r²SCAN+D3(BJ) run on GaAl2P2Sb in I-4m2, tetragonal, In on the Ga site (In_Ga), 1/5 substitution finished: substitution energy = 0.15 eV
hybrid DFT (HSE06) run on Y4ZrSi3 in P-31m, trigonal, Hf on the Zr site (Hf_Zr), 1/4 substitution finished: density of states within about 0.4 eV of the Fermi level = 0.479 states/eV per atom
HISS run on NaMnSi2O6 in C2/c, (001) surface, 10.4 Å film finished: largest spin moment on one atom = 3.475 μB
hybrid DFT (HSE06) run on Cd5S2SeTe2(010) slab in Cm, monoclinic, film thickness 8.7 Å finished: computed smallest direct gap = 2.274 eV
MGGAC run on chalcopyrite cadmium tin arsenide in I-42d, tetragonal, Rh on the Cd site (Rh_Cd), 1/8 substitution finished: computed gap between filled and empty levels = 0.000 eV
vdW-DF3-opt1 run on YAgS2(11-20) slab in P3m1, trigonal, film thickness 10.0 Å finished: ionization potential = 5.27 eV
DFT (r2SCAN) run on Pd2CuAl3 in P4/mmm, tetragonal finished: volume = 13.8 Å³ per atom
DFT (PBEsol) run on Zn8S3O2SeTe2 in Pmm2 finished: formation energy = -0.70 eV per atom